compound  case  functional  remark  closest N···N contact [angstrom]  minimum N–C nearest-neighbour separation [angstrom]  minimum N–Ti nearest-neighbour separation [angstrom]  closest C···C contact [angstrom]  minimum C–Ti nearest-neighbour separation [angstrom]  closest Ti···Ti contact [angstrom]
amorphous phase of Ti45C30N25  prepared by the melt-quenching technique  PBEsol  some light atoms bonded to each other; a learned potential made the glass  2.37  1.32  1.85  1.34  1.96  2.57